## NbO (space group Pm-3m)
r2SCAN results
net spin moment: 0.00 μB per atom